Calculated properties

a free-standing (111) film of 3 cation layers cut from polar orthorhombic (Pca21) Hf0.5Zr0.5O2 (polar axis c, Hf and Zr in alternate planes, with 1 × (OH⁻ added on the positive face and H⁺ added on the negative face) per 45 Å² cell) was studied in r2SCAN+rVV10 (remark: not checked against measurements; sensitive to the arrangement of H; the k-mesh can miss a band edge), where its ionisation energy (polarization's positive face) equals 6.57 eV, its ionisation energy (polarization's negative face) equals 6.15 eV, its electron affinity (polarization's positive face) equals 2.36 eV, its electron affinity (polarization's negative face) equals 1.93 eV and its theoretical band gap (counting any surface states) equals 4.2 eV.
a slab model of the tetragonal HfO₂ (112) surface (P42/nmc, free-standing, 8 cation layers) (indexed on a 3.6 × 3.6 × 5.2 Å cell, with 3 HF taken up on each face per 36 Å² cell) was studied in r2SCAN+rVV10 (remark: not checked against measurements; it may have no barrier to the lower form; sensitive to the arrangement of H; only metastable; the k-mesh can miss a band edge), where its ionisation energy (mean of both faces) equals 7.80 eV, its electron affinity (mean of both faces) equals 2.59 eV and its theoretical band gap (counting any surface states) equals 5.2 eV.